Simulation summary

| formula | symmetry | system | method | remark | result | experiment |
|---|---|---|---|---|---|---|
| Cd3S2Se | I4/mmm, #139 | - | GGA-PBE | doubtful | density of states within about 0.2 eV of the Fermi level 0.073 states/eV per atom | - |
| NiAs-type CrTe | - | under biaxial strain of -1% in the (0001) plane | r²SCAN | - | density of states within about 0.2 eV of the Fermi level 0.426 states/eV per atom; mean Fermi velocity 4.178 10⁵ m/s; spin polarisation near the Fermi level 42.82 %; largest spin moment on one atom 3.787 μB | unstrained CrTe (NiAs type, P63/mmc): ordered moment 2.45 μB (for Cr) |
| BaRu2P2 | I4/mmm, #139 | - | GGA-PBE | - | density of states within about 0.2 eV of the Fermi level 0.340 states/eV per atom; Drude plasma energy (mean over directions) 3.203 eV; Drude plasma energy (in the basal plane) 3.477 eV; Drude plasma energy (along c) 2.568 eV; resistivity times mean free path, ρλ (mean over directions) 24.15 10⁻¹⁶ Ω m²; resistivity times mean free path, ρλ (in the basal plane) 21.38 10⁻¹⁶ Ω m² | - |
| PdAgCoIn | P3m1, #156 | - | optB86b-vdW | - | density of states within about 0.2 eV of the Fermi level 0.864 states/eV per atom; mean Fermi velocity 2.948 10⁵ m/s; spin polarisation near the Fermi level -50.60 %; largest spin moment on one atom 1.373 μB | - |
| SrNi2As2 | P4/nmm, #129 | lattice parameters set to SrPt2As2 values | WC | - | density of states within about 0.2 eV of the Fermi level 0.745 states/eV per atom | - |
| BaAlS2F | P4/mmm, #123 | - | LDA | doubtful | density of states within about 0.2 eV of the Fermi level 0.017 states/eV per atom | - |
| HfWCN | P3m1, #156 | uniaxial strain ∥ [0001]: +0.5% | GGA-PBEsol | - | density of states within about 0.2 eV of the Fermi level 0.376 states/eV per atom; mean Fermi velocity 3.591 10⁵ m/s; energy relative to the unstrained cell 0.575 meV/atom; uniaxial stress, positive in tension 3.700 GPa | - |
| CuZnS2 | P3m1, #156 | under biaxial strain of +3% in the (0001) plane | WC | - | density of states within about 0.2 eV of the Fermi level 0.508 states/eV per atom; mean Fermi velocity 3.680 10⁵ m/s | - |
| Ti2SiGe | Pmma, #51 | (010) biaxial strain, ε∥ = +2%, ε⊥ = 0 | GGA-PBEsol | - | density of states within about 0.2 eV of the Fermi level 0.608 states/eV per atom; energy relative to the unstrained cell 9.841 meV/atom; mean in-plane stress, positive in tension 5.160 GPa | - |
| BiTaSe4 | P-6m2 | +3% biaxial strain in the (0001) plane | r²SCAN | - | density of states within about 0.2 eV of the Fermi level 0.799 states/eV per atom | - |
| CoNi2Si6 | Immm, #71 | under biaxial strain of -1.5% in the (001) plane | GGA-PBE | - | density of states within about 0.2 eV of the Fermi level 0.140 states/eV per atom | - |
| NiP | Cmcm, #63 | - | rSCAN | - | density of states within about 0.2 eV of the Fermi level 0.388 states/eV per atom; mean Fermi velocity 6.933 10⁵ m/s | - |
| AlZn | Pmma, #51 | - | BLYP | doubtful: it relaxed to a cell whose proportions differ from the given one's by over 8% | density of states within about 0.2 eV of the Fermi level 0.358 states/eV per atom; mean Fermi velocity 11.78 10⁵ m/s | - |
| ScTaS2 | P-3m1, #164 | under biaxial strain of +1.5% in the (11-20) plane | optB86b-vdW | doubtful | density of states within about 0.2 eV of the Fermi level 0.286 states/eV per atom; mean Fermi velocity 3.026 10⁵ m/s | - |
| Zr3N | P6322 | - | GGA-PBEsol | - | density of states within about 0.2 eV of the Fermi level 0.693 states/eV per atom | - |
| WSb | P63/mmc, #194 | - | RPBE | doubtful | density of states within about 0.2 eV of the Fermi level 0.507 states/eV per atom; mean Fermi velocity 3.580 10⁵ m/s | - |
| L12 YAl3 | Pm-3m | - | GGA-PBE | - | density of states within about 0.2 eV of the Fermi level 0.337 states/eV per atom; mean Fermi velocity 7.340 10⁵ m/s; shear modulus (Hill average) 59.82 GPa; Young's modulus (Hill average) 141.9 GPa; elastic constant C11 152.9 GPa; elastic constant C12 36.64 GPa | - |
| ZrTi2PdSi4 | Pmmm, #47 | - | r²SCAN | - | density of states within about 0.2 eV of the Fermi level 0.568 states/eV per atom | - |
| InAlO3 | Pm-3m, #221 | - | GGA-PBE | - | density of states within about 0.2 eV of the Fermi level 0.268 states/eV per atom; shear modulus (Hill average) 80.76 GPa; Young's modulus (Hill average) 210.3 GPa; elastic constant C11 262.1 GPa; elastic constant C12 134.9 GPa; elastic constant C44 94.76 GPa | - |
| AuCuSn2 | P-3m1, #164 | under biaxial strain of +1.6% in the (0001) plane | r²SCAN | - | density of states within about 0.2 eV of the Fermi level 0.327 states/eV per atom; mean Fermi velocity 11.52 10⁵ m/s | - |
| Ta2Ag | Cmmm | on the lattice of Mo2Ag | GGA-PBEsol | - | density of states within about 0.2 eV of the Fermi level 0.802 states/eV per atom | - |
| VWMoS6 | - | nanosheet | optB86b-vdW | - | density of states within about 0.2 eV of the Fermi level 0.459 states/eV per atom | - |
| Al3Ti2 | R-3m, #166 | - | LDA | doubtful | density of states within about 0.2 eV of the Fermi level 0.757 states/eV per atom | - |
| Sr2TiRuO6 | I4/m, #87 | - | LDA | - | density of states within about 0.2 eV of the Fermi level 0.385 states/eV per atom; spin polarisation near the Fermi level -26.52 %; largest spin moment on one atom 1.141 μB | - |